DFT results

formula	symmetry	system	theory	remark	result	measured
RbLi2InBr4Cl2	P-1	-	PBEsol	-	mean electronic dielectric constant ε_∞ 2.974; polarization-averaged long-wavelength refractive index 1.724	-
CdB2PbO6	R-3	-	LDA+U	-	mean electronic dielectric constant ε_∞ 4.610; polarization-averaged long-wavelength refractive index 2.147; birefringence Δn (n_e − n_o) -0.269	-
BaSrB2Se5	P1	-	r²SCAN+D4	-	mean electronic dielectric constant ε_∞ 4.378; polarization-averaged long-wavelength refractive index 2.092	-
ordered Al0.5Ga1.5Se3	Cm	-	r2SCAN	-	mean electronic dielectric constant ε_∞ 5.273; polarization-averaged long-wavelength refractive index 2.296	-
cesium iodide CsI2	C2/m	(100) biaxial strain, ε = +2%	PBEsol	-	mean electronic dielectric constant ε_∞ 4.421; polarization-averaged long-wavelength refractive index 2.103	-
ordered Sr0.75Ca0.25O	P-43m	-	PBEsol	-	mean electronic dielectric constant ε_∞ 3.422; polarization-averaged long-wavelength refractive index 1.850; birefringence Δn (n_e − n_o) 0.000	-
K2NaH2F	Cm	-1.2% biaxial strain in the (001) plane	r²SCAN+D3(BJ)	-	mean electronic dielectric constant ε_∞ 2.429; polarization-averaged long-wavelength refractive index 1.558	-
RbKLaYO4	P2/m	-	PBEsol	-	mean electronic dielectric constant ε_∞ 3.764; polarization-averaged long-wavelength refractive index 1.940	-
Si3GeO8	Cc	-	PBEsol	-	mean electronic dielectric constant ε_∞ 2.788; polarization-averaged long-wavelength refractive index 1.670	-
MgHgGe2P4	I-4	-	PBEsol	doubtful	mean electronic dielectric constant ε_∞ 12.71; polarization-averaged long-wavelength refractive index 3.565	-
calcium tantalum oxide CaTa2O6	P4/mmm	-	PBEsol	-	mean electronic dielectric constant ε_∞ 5.164; polarization-averaged long-wavelength refractive index 2.272; birefringence Δn (n_e − n_o) -0.002	-
Na4H2O2BrCl	Pm	-	r²SCAN+D4	-	mean electronic dielectric constant ε_∞ 2.459; polarization-averaged long-wavelength refractive index 1.568	-
Cs2SeI4	I4/mmm	(001) biaxial strain, ε = -1.2%	SOGGA	-	mean electronic dielectric constant ε_∞ 3.871; polarization-averaged long-wavelength refractive index 1.967	-
cesium thallium bromide Cs4TlBr5	I4	-	HLE16	-	mean electronic dielectric constant ε_∞ 2.259; polarization-averaged long-wavelength refractive index 1.503; birefringence Δn (n_e − n_o) -0.006	-
barium copper silver oxide Ba2Cu3AgO4	C2/m	-	PBEsol	-	mean electronic dielectric constant ε_∞ 6.253; polarization-averaged long-wavelength refractive index 2.501	-
Cs5AuSOSe	P4mm	-	r2SCAN	-	mean electronic dielectric constant ε_∞ 3.262; polarization-averaged long-wavelength refractive index 1.806; birefringence Δn (n_e − n_o) 0.119	-
Zn4STe3	Pmm2	-	PBEsol	doubtful	mean electronic dielectric constant ε_∞ 8.541; polarization-averaged long-wavelength refractive index 2.923	-
ordered Ga0.2Al0.8P	I-4	-	r²SCAN+D3(BJ)	-	mean electronic dielectric constant ε_∞ 7.702; polarization-averaged long-wavelength refractive index 2.775; birefringence Δn (n_e − n_o) -0.001	-
cesium strontium bismuth bromide CsSrBiBr6	P312	(11-20) biaxial strain, ε = +0.8%	r²SCAN+D4	-	mean electronic dielectric constant ε_∞ 2.874; polarization-averaged long-wavelength refractive index 1.695	-
NaLuPo2	R-3m	+0.8% uniaxial strain along [11-20]	PBEsol	doubtful	mean electronic dielectric constant ε_∞ 9.482; polarization-averaged long-wavelength refractive index 3.079	-
K4InI3Br2	C2/m	+3% [010] uniaxial strain	r²SCAN+D4	-	mean electronic dielectric constant ε_∞ 3.164; polarization-averaged long-wavelength refractive index 1.779	-
Mg2Cd2SeS3	Pmm2	-	PBEsol	doubtful	mean electronic dielectric constant ε_∞ 7.596; polarization-averaged long-wavelength refractive index 2.756	-
Pb4CdSTe4	R3m	-	PBEsol	doubtful	mean electronic dielectric constant ε_∞ 25.91; polarization-averaged long-wavelength refractive index 5.090	-
calcium zirconium oxide CaZrO3	R-3c	lattice parameters set to SrZrO3 values	LDA	-	mean electronic dielectric constant ε_∞ 4.684; polarization-averaged long-wavelength refractive index 2.164; birefringence Δn (n_e − n_o) -0.044	unstrained CaZrO3 (orthorhombic perovskite, Pnma): refractive index = 2.06 (at 589 nm, greatest principal value)